Computed values

r2SCAN run on SrGeN2 in Pbca, no spin finished: density = 5.35 g/cm³, cohesive energy = 4.49 eV/atom
r2SCAN run on LiPrSi2O6 in #15 finished: density = 4.31 g/cm³, energy above competing phases = 69 meV/atom
r2SCAN run on KInO2 in #166 finished: density = 5.33 g/cm³, energy above competing phases = -117 meV/atom, cohesive energy = 4.05 eV/atom
PBEsol run on SrTa4C4 in #87 finished: density = 11.47 g/cm³, energy above competing phases = 182 meV/atom, states at Fermi level = 0.33 per eV per atom
r²SCANh run on Zn12Sn12As6P17N in #1 finished: density = 4.88 g/cm³
r2SCAN run on BiAlSn6O16 in #8 finished: density = 7.01 g/cm³, energy above competing phases = 35 meV/atom, cohesive energy = 4.81 eV/atom
r2SCAN run on D022 vanadium trialuminide finished: density = 3.79 g/cm³, energy above competing phases = -108 meV/atom, cohesive energy = 4.20 eV/atom, states at Fermi level = 0.17 per eV per atom
r2SCAN run on Ta7Nb2InS2 in P4/mmm finished: density = 11.66 g/cm³, cohesive energy = 6.76 eV/atom, states at Fermi level = 0.694 per eV per atom
r2SCAN run on TlBa2RhNb2O9 in #164 finished: density = 7.59 g/cm³, cohesive energy = 5.87 eV/atom
r²SCAN+rVV10 run on HgBe4S5 in #82 finished: density = 4.10 g/cm³, energy above competing phases = 46 meV/atom, cohesive energy = 4.16 eV/atom
r2SCAN run on IrSiAs in #31 finished: density = 10.03 g/cm³, energy above competing phases = 88 meV/atom, cohesive energy = 5.40 eV/atom, states at Fermi level = 0.02 per eV per atom
r2SCAN run on Tl2Ni3Fe3Te6 in #1 finished: density = 7.50 g/cm³, cohesive energy = 3.44 eV/atom, states at Fermi level = 0.281 per eV per atom
r²SCAN+D4 run on yttrium dichloride in #194 finished: density = 3.41 g/cm³, energy above competing phases = 30 meV/atom
r2SCAN run on Ti2AlGeSi2 in Amm2 finished: density = 4.66 g/cm³, energy above competing phases = 10 meV/atom, cohesive energy = 4.89 eV/atom, states at Fermi level = 0.33 per eV per atom
r2SCAN run on ZrNb4Si2Sb in I4/mcm finished: density = 7.53 g/cm³, energy above competing phases = 76 meV/atom, cohesive energy = 6.05 eV/atom, states at Fermi level = 0.46 per eV per atom
r²SCAN+rVV10 run on BaLa11 in #164 finished: density = 5.97 g/cm³, energy above competing phases = 10 meV/atom, cohesive energy = 4.06 eV/atom, states at Fermi level = 0.96 per eV per atom
r2SCAN run on HgMo7Si14N28 in P-6 finished: density = 3.96 g/cm³, energy above competing phases = 13 meV/atom, cohesive energy = 5.84 eV/atom
r²SCAN+rVV10 run on TlNbO3 in P21/c finished: density = 7.65 g/cm³, energy above competing phases = 11 meV/atom, cohesive energy = 5.88 eV/atom
r2SCAN run on Mg22Ti6O27 in #10 finished: density = 3.97 g/cm³, energy above competing phases = 47 meV/atom, cohesive energy = 5.44 eV/atom
r2SCAN run on Rb2Zn3Mo6O16 in #164 finished: density = 5.65 g/cm³, energy above competing phases = 30 meV/atom, cohesive energy = 5.15 eV/atom
r²SCAN+rVV10 run on Li2Cr2O7 in P21/c finished: density = 3.10 g/cm³, energy above competing phases = -2 meV/atom, cohesive energy = 4.79 eV/atom
r2SCAN run on LiMg2ZnInO5 in #1 finished: density = 4.29 g/cm³, energy above competing phases = 82 meV/atom, cohesive energy = 4.52 eV/atom
r2SCAN run on Ni3Ga2Ge in #19 finished: density = 8.73 g/cm³, energy above competing phases = 40 meV/atom, cohesive energy = 4.25 eV/atom, states at Fermi level = 0.31 per eV per atom
r2SCAN run on Zr11NbSn6 in #162 finished: density = 7.64 g/cm³, energy above competing phases = 69 meV/atom, cohesive energy = 5.42 eV/atom, states at Fermi level = 0.37 per eV per atom